A surface Hf atom (bonded to 5 O, and to C of the adsorbate; 1.8 Å below the adsorbate-free surface's top heavy atom) beside intact adsorbed CF2 on (-111)-oriented monoclinic HfO2 after surface hydroxylation (2.3 × 10¹⁴ terminal and 2.3 × 10¹⁴ bridging OH groups/cm²) (adsorbed at a surface density of 0.76 × 10¹⁴ per cm²) was studied in r²SCAN+rVV10 (remark: at best metastable, as a reacted form is lower; a bond of the surface opens), where its Hf-O bond length (min) equals 2.01 Å, its distance from Hf to its farthest bonded O neighbor equals 2.26 Å and its bond length between surface Hf and adsorbate C equals 2.35 Å.